First-principles data

* monoclinic hafnium oxide (space group No. 14), N interstitial (Nᵢ), M_tot = 0 μ_B at q = +1, M_tot = 1 μ_B at q = 0, metastable state at q = 0: r²SCAN (remark: this method missed its lab check) transition level above valence band (+1/0) 1.88 eV, transition level below conduction band (+1/0) 2.70 eV